First-principles data

hydroxylated m-HfO$_{2}$($\bar{1}$11) slab with 2.3 singly coordinated and 2.3 bridge-bonded OH groups per nm² of surface, surface O atom (bonded to 2 Hf, and to Hf of the adsorbate; 0.6 Å below the adsorbate-free surface's top heavy atom) beside the adsorbed product of the step O-H* + HfI4 → O-HfI3* + HI, coverage 0.76 per nm² by r²SCAN+rVV10 (remark: the product may have lower forms) -> minimum O–Hf bond length 2.15 Å, largest bonded O–Hf distance 2.16 Å, O(surface)-Hf(adsorbate) bond distance 1.98 Å